Simulation summary

At the HSE06 level, Y₂NiZnO₆ (space group C2/m) shows a computed lowest direct band-gap energy E_dir of 2.843 eV and a harmonic mean of the directional hole effective masses of 0.853 mₑ.

At the MGGAC level, V₂Sn₂S₃Se₅ (space group P3m1) (opposite spins on successive (101̄0) layers) shows a mean density of states in a window of roughly ±0.4 eV centred on EF of 0.406 states/eV per atom and a largest on-site spin moment of 1.441 Bohr magnetons.

At the EAM (force field) level, FePdNi₄ (space group C2/m) shows a wavenumber of the lowest-lying optical phonon at the Brillouin zone centre (negative if imaginary) of 131.7 cm^-1.

At the LDA (VWN) level, MoRuCo₄ (space group F4̄3m) shows a computed Eg of 0.00 eV.